Simulation summary

[DFT (r2SCAN)] orthorhombic Cu4Li5P6 [No. 71]: shear modulus G = 44 GPa, Young's modulus E = 110 GPa
[r2SCAN+rVV10] diopside (calcium magnesium metasilicate) [No. 15]: shear modulus G = 76 GPa, Young's modulus E = 189 GPa; vs experimental value: shear modulus 67 GPa (Ca-pyroxene), Young's modulus 160.3 GPa (diopside, isotropic mean value for mineral)
[DFT (r2SCAN)] tetragonal Ga4GeSb2Se [No. 121]: shear modulus G = 34 GPa, Young's modulus E = 85 GPa
[DFT (r2SCAN)] cubic chromium monogermanide [No. 198]: shear modulus G = 71 GPa, Young's modulus E = 161 GPa
[r2SCAN+rVV10] orthorhombic BaBiClO2 [No. 63]: shear modulus G = 23 GPa, Young's modulus E = 59 GPa
[r2SCAN+rVV10] orthorhombic GaNi2Y [No. 62]: shear modulus G = 38 GPa, Young's modulus E = 104 GPa
[DFT (r2SCAN)] RhIn2 [P4/mmm]: shear modulus G = 48 GPa, Young's modulus E = 126 GPa
[r2SCAN+rVV10] orthorhombic BaCaNa [No. 74]: shear modulus G = 8 GPa, Young's modulus E = 20 GPa
[r2SCAN+D4] Nb5S4 [I4/m]: shear modulus G = 67 GPa, Young's modulus E = 174 GPa
[DFT (PBEsol)] Ta2CrB2 [P4/mbm]: shear modulus G = 222 GPa, Young's modulus E = 533 GPa
[DFT (r2SCAN)] tetragonal IrTa4 [No. 87]: shear modulus G = 84 GPa, Young's modulus E = 225 GPa
[DFT (PBEsol)] tetragonal Cu4P8Si [No. 88]: shear modulus G = 58 GPa, Young's modulus E = 147 GPa
[DFT (r2SCAN)] FeGa2Se4 [I-4]: shear modulus G = 17 GPa, Young's modulus E = 46 GPa
[r2SCAN+U] triclinic AgNi7O48Ta16 [No. 2]: shear modulus G = 91 GPa, Young's modulus E = 238 GPa
[DFT (r2SCAN)] tetragonal OTeZr [No. 129]: shear modulus G = 28 GPa, Young's modulus E = 70 GPa
[r2SCAN+U] Al2V2O7 [C2/c]: shear modulus G = 56 GPa, Young's modulus E = 148 GPa
[DFT (r2SCAN)] triclinic CrF48Ga8Ta7 [No. 1]: shear modulus G = 8 GPa, Young's modulus E = 19 GPa
[DFT (r2SCAN)] CsGaO2 [Fd-3m]: shear modulus G = 34 GPa, Young's modulus E = 91 GPa
[DFT (r2SCAN)] orthorhombic AlNTa3 [No. 63]: shear modulus G = 106 GPa, Young's modulus E = 275 GPa
[DFT (r2SCAN)] ZnScGaO4 [P21/m]: shear modulus G = 62 GPa, Young's modulus E = 165 GPa
[r2SCAN+rVV10] Cu2SiTe2Se [Cmc21]: shear modulus G = 29 GPa, Young's modulus E = 75 GPa
[DFT (r2SCAN)] In2GaN3 [Cmc21]: shear modulus G = 72 GPa, Young's modulus E = 187 GPa
[DFT (r2SCAN)] Cd24Zn7WO32 [Cm]: shear modulus G = 18 GPa, Young's modulus E = 52 GPa
[DFT (r2SCAN)] rhombohedral AgAl15Mg8O32 [No. 166]: shear modulus G = 102 GPa, Young's modulus E = 260 GPa
[DFT (r2SCAN)] hexagonal PtTl [No. 191]: shear modulus G = 40 GPa, Young's modulus E = 107 GPa
[DFT (r2SCAN)] trigonal AlFe2O6 [No. 150]: shear modulus G = 113 GPa, Young's modulus E = 286 GPa
[DFT (r2SCAN)] LaAl3 [Pm-3m]: shear modulus G = 52 GPa, Young's modulus E = 124 GPa
[r2SCAN+rVV10] tetragonal MoPbTi2 [No. 123]: shear modulus G = 59 GPa, Young's modulus E = 156 GPa
[r2SCAN+rVV10] SnSb2Te4 [R-3m]: shear modulus G = 18 GPa, Young's modulus E = 45 GPa
[DFT (r2SCAN)] orthorhombic Ge4Ti5 [No. 62]: shear modulus G = 86 GPa, Young's modulus E = 214 GPa
[DFT (r2SCAN)] hexagonal IrLaMg4 [No. 189]: shear modulus G = 25 GPa, Young's modulus E = 64 GPa
[r2SCAN+rVV10] KOs2O6 [P-1]: shear modulus G = 63 GPa, Young's modulus E = 157 GPa